## dilanthanum triselenide (R3̄m)
PBE+D3(BJ) results
bulk modulus K: 30 GPa

## antiperovskite La₃InO (Pm3̄m)
MACE-MPA-0 (machine-learned potential) results
bulk modulus K: 69 GPa

## YInN₂ (R3̄m)
DFT-PBE results
bulk modulus K: 157 GPa

## HfCoNi₂Si₄ (Pm)
MACE-MPA-0 (machine-learned potential) results
bulk modulus K: 141 GPa

## cubic barium metatitanate (Pm3̄m)
DFT-PBEsol results
bulk modulus K: 180 GPa
experiment: bulk modulus = 200 GPa (cubic perovskite)

## Co₂PdNi (P2₁/m)
EAM (force field) results
bulk modulus K: 171 GPa

## Cu₂AgIn (F4̄3m)
vdW-DF-C09 results
bulk modulus K: 132 GPa

## CoCu₃ (Cmmm)
MEAM (force field) results
bulk modulus K: 166 GPa

## fcc gold
DFT-PBEsol results
remark: doubtful
bulk modulus K: 177 GPa
experiment: bulk modulus = 173 GPa (fcc, 293 K, adiabatic, from elastic moduli)

## fcc elemental rhodium
DFT (LDA) results
bulk modulus K: 318 GPa
experiment: bulk modulus = 270.4 GPa (measurement temperature between 1 and 300 K)

## Ga4TeSeS2 (P3m1)
PBE+D3(BJ) results
bulk modulus K: 32 GPa

## AuIn (P4/mmm), initial structure: P4/mmm
DFT-PBE results
bulk modulus K: 70 GPa

## Al₃Sb₂As (P3m1)
DFT-PBE results
bulk modulus K: 54 GPa

## Ru₂CoNiAl₄ (R3̄m)
PET-OMat-S (machine-learned potential) results
bulk modulus K: 185 GPa

## ordered In₀.₅Ga₀.₅Se (P6̄m2)
PBE+D3(BJ) results
bulk modulus K: 28 GPa

## TiRuAgAl (F4̄3m)
PET-OMAD-S (machine-learned potential) results
bulk modulus K: 166 GPa

## MnFeB₂ (P2₁/m)
MACE-MPA-0 (machine-learned potential) results
bulk modulus K: 226 GPa

## Y₂Sc₂AlN₅ (R3m)
SevenNet-l3i5 (machine-learned potential) results
bulk modulus K: 179 GPa

## V2NbCN2 (Immm)
PET-MAD-S 1.6 (machine-learned potential) results
bulk modulus K: 270 GPa

## ScTaH₂ (Pmmm)
PET-MAD-S 1.6 (machine-learned potential) results
bulk modulus K: 122 GPa

## ordered Ta₀.₄Nb₀.₆P (R3̄m)
PET-MAD-S 1.6 (machine-learned potential) results
bulk modulus K: 154 GPa

## Hf3Si3N8 (P-6)
MACE-MPA-0 (machine-learned potential) results
bulk modulus K: 140 GPa

## Fe2Co3Pt3 (P4mm)
PET-OMat-S (machine-learned potential) results
bulk modulus K: 143 GPa

## In₂AlP₂As (P3m1)
MACE-MPA-0+D3(BJ) (machine-learned potential) results
bulk modulus K: 75 GPa